SiHF adsorbed on the Ni/Si termination of NiSi(111) by r2SCAN+rVV10//rev-vdW-DF2 (remark: the same calculation in rev-vdW-DF2 missed its lab check) → formation energy (against HF(g), SiH4(g) and H2(g)) -2.04 eV
O-site F in amorphous In-Ga mixed oxide ([In]:[Ga] = 1:5), site-averaged value by DD-PBE0 (remark: a learned potential made the glass; not checked against measurements; some of its traps are shallow in r2SCAN, and may ionise in a larger cell) → transition level below conduction band (+1/-1) 0.07 eV
a-Ta2O5 with an OH site density of 4.7 sites/nm², reaction Hf(NO3)4 → Hf(NO3)3* + NO3* (with one of the surface's OH pulled off it and onto the Hf), in-plane cell area 1.27 nm² by r2SCAN+rVV10 (remark: not checked against measurements; one patch of a glass that a learned potential made; the slab has a lower form) → reaction energy (from the separated reactants to the adsorbed products) -1.86 eV
HfO2 (amorphous, 6.7 surface OH per nm²), O atom (bonded to H and C, and to Hf of the surface) of intact adsorbed EtOH, adsorbate coverage of 0.84 per nm² by PBEsol ΔSCF on r2SCAN+rVV10 geometries (remark: its lab check passed, but had no case like this; one small patch, and a learned potential made the glass) → core-level O 1s binding energy (from the vacuum level of the adsorbate-free surface, calibrated to one measured line) 538.00 eV, core-level O 1s binding-energy shift (relative to the substrate's own line) 3.49 eV
amorphous SiBCN with 8% H (modelled as Si28B24N54C8H10), one HF molecule, at one cell's lowest site, centred 2.08 Å from the nearest atom of the undisturbed glass, closest contact H to N 1.63 Å, at rest by r2SCAN+rVV10 (remark: the glass is a bond-switching model; for the intact gas, which may also react with the glass) → harmonic wavenumber of the guest with the glass held still (highest mode) 2850 cm-1, harmonic wavenumber of the guest with the glass held still (2nd highest mode) 980 cm-1, harmonic wavenumber of the guest with the glass held still (3rd highest mode) 910 cm-1, harmonic wavenumber of the guest with the glass held still (4th highest mode) 220 cm-1, harmonic wavenumber of the guest with the glass held still (5th highest mode) 120 cm-1, harmonic wavenumber of the guest with the glass held still (6th highest mode) 70 cm-1
diamond cubic Si, divacancy (V2) (v_{Si}–v_{Si}), M_tot = 0 μ_B at q = 0, M_tot = 1 μ_B at q = -1 by HISS (remark: may be a broken-symmetry spin state; the spin is unsure; such values missed their lab check) → vertical emission energy if radiative (electron capture at charge 0) 0.18 eV, vertical photoionization energy (electron release from charge -1) 0.65 eV, vertical emission energy if radiative (hole capture at charge -1) 0.77 eV, vertical photoionization energy (hole release from charge 0) 1.24 eV
pristine TiN (100) facet, C atom (bonded to 2 O and C, and to N of the surface) of intact adsorbed tBuCOOH, adsorbate coverage of 0.86 per nm² by r2SCAN on r2SCAN+rVV10 geometries (remark: at best metastable, as a reacted form is lower; the hole is probably overscreened in this small cell) → Bader charge of C (with the core hole, counting its charge) 0.21 e, adsorbate's gain of Bader electrons with the core hole (which overstates the charge transfer) 0.95
Al(N(CH3)2)(C2H5) fragment on the aluminum/Sc-terminated Al3Sc(111) surface by RPBE//rev-vdW-DF2 (remark: the same calculation in rev-vdW-DF2 missed its lab check) → formation energy (against Al(s), CH4(g), NH3(g) and H2(g)) 3.11 eV